DFT results

When CoRhZrTe6 (P-31c) is calculated with r2SCAN+rVV10, the density is 6.97 g/cm³, the energy above competing phases is 118 meV/atom, the cohesive energy is 3.99 eV/atom and the states at Fermi level is 0.42 per eV per atom.
We ran r²SCAN on monoclinic Yb₂MoN₄ (P2₁/c, No. 14) (remark: the magnetic order is undecided) and found that its net magnetic moment is 0.21 μB/atom.
We ran r²SCAN on triclinic Na₁₄(Se₃)(PO₄)₄ (P1, No. 1) and found that its density is 3.04 g/cm³ and its cohesive energy is 4.34 eV/atom.
We ran r²SCAN on tetragonal ZrTiVMn₃ (P4mm, No. 99) and found that its density is 6.19 g/cm³, its energy above competing phases is 45 meV/atom, its cohesive energy is 4.24 eV/atom and its states at Fermi level is 0.78 per eV per atom.
We ran r²SCAN on monoclinic Mn₃CoNi₂ (131̄) (C2/m, No. 12) and found that its surface energy is 1.80 J/m2.
When triclinic CuW₂O₆ (P1̄, No. 2) is calculated with r²SCAN, the formation energy is -2.01 eV/atom.
We ran r²SCAN on monoclinic ScMo(BO₃)₂ (C2/c, No. 15) and found that its lead of the best altermagnetic order over the best other is -0.6 meV per magnetic atom.
We ran r²SCAN on hexagonal TiCr₂AlC₂ (chromium titanium aluminum carbide) (P6₃/mmc, No. 194) and found that its net magnetic moment is 0.00 μB/atom.
When monoclinic ZnCrF₄ (P2₁/c, No. 14) is calculated with r2SCAN+U, the formation energy is -2.64 eV/atom.
We ran r²SCAN on rhombohedral BaHg₂(AsO₄)₂ (011̄5) (R3̄, No. 148) and found that its surface energy is 0.41 J/m2.
When CrHfO5 (Pnma) is calculated with r2SCAN+rVV10, the formation energy is -2.59 eV/atom.
When the (01-13) surface of Bi2SnSb2Se4 (P-3m1) is calculated with r2SCAN+rVV10, the surface energy is 0.51 J/m2.
We ran r²SCAN on orthorhombic Mg₂Zn₂SiN₄ (Pbca, No. 61) and found that its net magnetic moment is 0.00 μB/atom.
When InZr2SiN5 (P63/mmc) is calculated with r²SCAN, the density is 6.27 g/cm³, the energy above competing phases is 311 meV/atom and the cohesive energy is 5.69 eV/atom.
When monoclinic AgHgCl₄ (P2₁/c, No. 14) is calculated with r2SCAN+rVV10, the net magnetic moment is 0.00 μB/atom.
When rhombohedral Ti₇Mn₈Ga (R3m, No. 160) is calculated with r2SCAN+DMFT at 600 K with a fixed double counting, paramagnetic, the paramagnet's gap by DMFT is 0.0 eV, the mass enhancement by DMFT is 1.46, the electronic heat capacity coefficient γ by DMFT, per formula unit is 73.5 mJ/(mol K²), the largest instantaneous local moment along one axis by DMFT is 2.40 μB and the paramagnet's largest lasting local moment along one axis by DMFT is 0.84 μB.
When rhombohedral GeIrO₃ (R3̄, No. 148) is calculated with r²SCAN (remark: the magnetic order is undecided), the largest atomic moment is 0.50 μB, the magnetisation is 0.16 T, the size of the spin polarisation at Fermi level is 100 % and the lead of parallel spins over the best other order is 0.0 meV per magnetic atom.
We ran optB86b-vdW on monoclinic As₂TeS₂ (Cc, No. 9) and found that its density is 4.12 g/cm³ and its energy above competing phases is 69 meV/atom.
We ran r²SCAN on the (111) surface of CoNiB (P4/mbm) and found that its work function is 4.75 eV.
We ran r²SCAN on hexagonal Hf₂FeAl₃ (P6₃/mmc, No. 194) and found that its density is 8.35 g/cm³, its energy above competing phases is -13 meV/atom, its cohesive energy is 5.19 eV/atom and its states at Fermi level is 0.55 per eV per atom.
We ran r²SCAN on monoclinic SrRh₂Se₄ (P2/c, No. 13) and found that its density is 6.52 g/cm³, its energy above competing phases is 33 meV/atom, its cohesive energy is 4.27 eV/atom and its states at Fermi level is 0.03 per eV per atom.
We ran r²SCAN on Na4Li7Cu3SnTe9 (C2221) and found that its formation energy is -0.81 eV/atom.
When orthorhombic Mn₂Si₃O₈ (P222₁, No. 17) is calculated with r²SCAN, the computed band gap is 0.85 eV.
When orthorhombic BiRuF₇ (P2₁2₁2₁, No. 19) is calculated with r2SCAN+rVV10, the density is 5.59 g/cm³, the energy above competing phases is -7 meV/atom and the cohesive energy is 3.99 eV/atom.